{"compound": "cubic MnZnGa4O8", "space_group": "F-43m, cubic", "system": "biaxially strained by -2% in the (111) plane", "method": "r2SCAN", "max. atomic spin moment m_s [μB]": 4.445, "E_strained − E_unstrained [meV per atom]": 10.13, "average of the two in-plane principal stresses (tension taken as positive) [GPa]": -7.691}